perovskite-structured SrTiO3 (fully strained epitaxial (111) film on SrNbO3, monoclinic Cc phase) was studied in DFT (LDA) (remark: not checked against measurements), where its calculated energy band gap equals 2.11 eV. Within G0W0@PBEsol on r2SCAN+rVV10 geometries, the anatase phase of TiO2 ((101) epitaxial film at a biaxial misfit strain of -3%, C2/m phase) (remark: not checked against measurements) is found to have a calculated energy band gap of 4.01 eV. Within HSE06 on r2SCAN+rVV10 geometries, brookite TiO2 with 2 Al for Ti and 2 Ta for Ti in 8 formula units (relaxed to zero stress, lowest-energy configuration sampled, SG P1) (remark: not checked against measurements; the brookite cell's phonons weren't tested) is found to have a calculated energy band gap of 4.30 eV. the P21/c monoclinic phase of HfO2 with Si dopants on 6.25% of cation sites and Ce co-dopants on 6.25% (fully relaxed, single Hf28Si2Ce2O64 SQS) was studied in hybrid DFT (HSE06) (remark: not checked against measurements), where its calculated energy band gap (counting any defect levels) equals 4.12 eV. a 180° wall with an (010) wall plane in the polar o-phase (Pca2_1) of HfO2 (tetragonal pattern unchanged across the wall, polar layers staggered by half a cell, nonpolar axes a and b strained by -3% and 0%, respectively) was studied in r2SCAN+rVV10 (remark: not checked against measurements), where its calculated energy band gap (of a single domain, on the supercell's k-mesh) equals 4.93 eV, its calculated energy band gap (with the walls, on the supercell's k-mesh) equals 4.87 eV, its VBM energy measured from the VBM of a single domain equals 0.05 eV and its conduction band offset relative to a single domain equals -0.01 eV. Within HSE06 on r2SCAN+rVV10 geometries, hexagonal PrScO3 with 4H stacking (unstressed P31c structure) (remark: not checked against measurements; the 4H hexagonal cell's phonons weren't tested; 4f levels left out) is found to have a calculated energy band gap of 5.54 eV. Within DFT-PBEsol, rocksalt Al0.67Sc0.33N co-doped with 4.17% Ca on the cation sublattice and 4.17% O on the anion sublattice (fully relaxed, single Al30Sc16Ca2N46O2 SQS) (remark: the same calculation in HSE06 missed its lab check) is found to have a calculated energy band gap (counting any defect levels) of 1.32 eV. Within HSE06 on r2SCAN+rVV10 geometries, wurtzite-structure AlN containing 8.33 at.% calcium and 8.33 at.% silicon relative to total cations ((0001) film, in-plane biaxial strain +3%, a single quasi-random Al40Ca4Si4N48 configuration) (remark: this method missed its lab check) is found to have a calculated energy band gap (counting any defect levels) of 4.11 eV. antipolar orthorhombic (Pbca) ZrO2 with Ba on 3.12% of the cation sites and compensating vacancies on 1.56% of the O sites (clamped to the polar phase's (001) plane at 0% biaxial strain, in its own lowest orientation, one quasi-random Zr31BaO63 cell) was studied in DFT (LDA) (remark: not checked against measurements), where its calculated energy band gap (counting any defect levels) equals 3.72 eV. Within HSE06 on r2SCAN+rVV10 geometries, Li/Sc co-doped zinc-blende ZnO (25% Li and 25% Sc, as fractions of cation sites) (fully relaxed, single Zn24Li12Sc12O48 SQS) (remark: this method missed its lab check) is found to have a calculated energy band gap (counting any defect levels) of 3.19 eV. Within HSE06 on r2SCAN+rVV10 geometries, polar orthorhombic (Pca21) Hf0.5Zr0.5O2 with Si on 3.12% of the cation sites and uncompensated vacancies on 1.56% of the O sites (stress-free, one quasi-random Zr16Hf15SiO63 cell) (remark: not checked against measurements) is found to have a calculated energy band gap (counting any defect levels) of 2.96 eV. Within HSE06 on r2SCAN+rVV10 geometries, perovskite GdScO3 ((001) film at 0% biaxial strain, space group Pnma) (remark: not checked against measurements; functionals give different space groups; 4f levels left out) is found to have a calculated energy band gap of 6.33 eV. Within DD-PBE0 on r2SCAN+rVV10 geometries, anatase TiO2 with 1 Y for Ti and 1 Cl for O in 8 formula units (lowest arrangement found, stress-free, space group Cm) (remark: not checked against measurements; functionals give different space groups) is found to have a calculated energy band gap of 3.83 eV. Within HSE06 on r2SCAN+rVV10 geometries, wurtzite Ga0.75Sc0.25N with B on 12.5% of the cation sites (stress-free, one quasi-random Ga30Sc12B6N48 cell, uniform polarization reversal through the layered hexagonal structure) is found to have a calculated energy band gap (at the transition state) of 2.88 eV. Lu-substituted wurtzite GaN (8.33% cation-site substitution) ((0001) film under +2% biaxial strain, one quasirandom Ga44Lu4N48 supercell, lowest of the unconstrained polarization-reversal paths found, 48 f.u. reversed) was studied in HSE06 on r2SCAN+rVV10 geometries, where its calculated energy band gap (at the transition state) equals 2.79 eV. Within HSE06 on r2SCAN+rVV10 geometries, Y:Hf0.5Zr0.5O2 in the antipolar Pbca phase, 6.25 cation% Y, with compensating V_O on 1.56% of O sites (epitaxially strained to the (001) plane of the polar phase at -2% biaxial strain, in its own lowest-energy orientation, single Hf15Zr15Y2O63 SQS) (remark: not checked against measurements) is found to have a calculated energy band gap (counting any defect levels) of 5.07 eV.